Calculated properties

Task: estimate the transition-state theory on rev-vdW-DF2//r2SCAN+rVV10 result for MoOF4 adsorbed on a full inhibitor layer of aniline (bound by aniline → C6H6N* + ½ H2; 2.6 per nm²) on Mo(110) (clean surface) (1.54 nm² cell) (remark: not checked against measurements; each molecule is taken to wait as the bound ion; its electronic state is in doubt; the adsorbed precursor is ionized, so this holds only at about one per cell; with estimated vibrations).
Answer: Arrhenius E_des for intact molecular desorption at 400 °C 1.31 eV, log10 of the molecular desorption rate constant in s⁻¹ at 250 °C 3.3, log10 of the molecular desorption rate constant in s⁻¹ at 400 °C 6.1 and log10 of the molecular desorption rate constant in s⁻¹ at 550 °C 7.9

Task: estimate the r2SCAN+rVV10 result for the removal of one surface atom as LaBr3(g) on reconstructed hydroxylated hexagonal La2O3(0001) (OH-terminated) with 5.0 OH/nm² replaced by Br (1.20 nm² cell) (remark: not checked against measurements; a rebuilt layer, which a real surface needn't reach; an upper bound).
Answer: removal energy at the easiest site found, with any ligands taken from the surface 6.08 eV